DFT results

the reaction cyclo[CH2CH2CH2CH2CH2]* → cyclo[CH2CH2CH2CH2CH]* + H* on Ir(211)
functional: r²SCAN+rVV10//rev-vdW-DF2
remark: the same calculation in rev-vdW-DF2 missed its lab check
activation barrier relative to the adsorbed reactant: 0.18 eV
E_a,app (from the gas-phase reactant): -0.75 eV

loss of one N atom from adsorbed CH2N to the Ru(10-11) surface, leaving CH2* and N*
functional: rev-vdW-DF2
remark: this method missed its lab check
activation barrier relative to the adsorbed reactant: 1.20 eV